Calculated properties

We ran mBEEF on a barium atom occupying a cesium lattice site in tetragonal CsK₂CoO₂ [I4/mmm, no. 139] (substitution level 1/5) and found that its largest spin moment on one atom is 1.801 μB.

We ran r2SCAN on a neutral ruthenium-on-niobium antisite defect in cubic ZrNbRu₂ [Fm3̄m, no. 225] (32-atom simulation cell, with respect to the elemental phases) and found that its formation energy is 0.61 eV.

We ran HSE06 on orthorhombic KPbF₂Br (100) [Cmcm, no. 63] (d_slab = 5.9 Å) and found that its calculated band gap is 4.92 eV.

When tetragonal NiAgCu₅ [I4mm, no. 107] is calculated with EAM (force field), the lowest optical phonon at the zone centre (negative if imaginary) is 59.83 cm⁻¹.

We ran PBEsol on a gallium atom occupying an aluminum lattice site (8-fold site) in orthorhombic Y₃Ru₂Al₉ [Immm, no. 71] (substitution level 1/18) and found that its density of states within about 0.4 eV of the Fermi level is 0.410 states/eV per atom.

We ran LDA on monoclinic AlB₂AsPSb [Cm, no. 8] (remark: doubtful: it includes the strain energy of another functional's geometry) and found that its formation energy is 0.07 eV/atom.

When an antimony atom occupying a tellurium lattice site in orthorhombic MgCdSTe [Pmm2, no. 25] (substitution level 1/8) is calculated with CAM-B3LYP, the calculated gap between filled and empty levels is 3.362 eV, the net spin moment of the cell is 1 μB and the largest spin moment on one atom is 0.403 μB.

We ran N12 on a nickel atom occupying a copper lattice site in orthorhombic LaScCu₄ [Cmmm, no. 65] (substitution level 1/16) and found that its density of states within about 0.4 eV of the Fermi level is 0.752 states/eV per atom.

When tetragonal RuCo₂Cu (100) [I4̄m2, no. 119] (d_slab = 5.3 Å) is calculated with rMS-RPBEl, the calculated band gap is 0.00 eV.

When a vanadium atom occupying a hafnium lattice site in tetragonal hafnium(IV) oxide (25% V-doped) is calculated with rSCAN, the net spin moment of the cell is 1 μB and the largest spin moment on one atom is 0.938 μB.

When a phosphorus atom occupying a nitrogen lattice site in perovskite LaZrNO₂ (substitution level 1/8) is calculated with LDA (remark: doubtful: it includes the strain energy of another functional's geometry), the substitution energy is 2.82 eV.

We ran MACE-MPA-0 (machine-learned potential) on trigonal Zr₂Ni₄InGa [P3̄m1, no. 164] (remark: without LO-TO splitting) and found that its highest zone-center phonon is 238 cm-1.

We ran r2SCAN on a neutral zirconium vacancy in monoclinic Tl₂ZrSe₃ [P2₁/m, no. 11] (24-atom simulation cell, with respect to the elemental phases) and found that its formation energy is 7.00 eV.

When cubic VCrMnGe [F4̄3m, no. 216] is calculated with PBEsol (remark: doubtful), the density of states within about 0.4 eV of the Fermi level is 0.738 states/eV per atom, the spin polarisation near the Fermi level is -52.29 % and the largest spin moment on one atom is 1.309 μB.

When a zirconium atom occupying a titanium lattice site in monoclinic TiWAl₆ [C2/m, no. 12] (substitution level 1/6) is calculated with PBEsol, the density of states within about 0.4 eV of the Fermi level is 0.310 states/eV per atom.

When Co7CuAg2 [Amm2] is calculated with PBEsol, the formation energy is 0.22 eV/atom.